Calculated properties

| Formula | Symmetry | Method | Bulk modulus [GPa] |
|---|---|---|---|
| LiNbRhGa | F-43m | PET-OMat-S (machine-learned potential) | 146 |